Simulation summary

crystal	case	functional	remark	minimum Ti–Si bond length [Å]	longest Ti–Si bond [Å]	length of the Ti-Cl bond to the adsorbed species [Å]
clean C54-TiSi₂(001) slab	surface Ti atom (bonded to 8 Si, and to Cl of the adsorbate; level with the adsorbate-free surface's top heavy atom; one of 2 alike) beside intact adsorbed SiCl4, surface coverage 0.64 nm⁻²	r2SCAN+rVV10	the thin slab distorts; the surface is metastable, as it has a lower form; at best metastable, as a reacted form is lower	2.54	2.83	2.82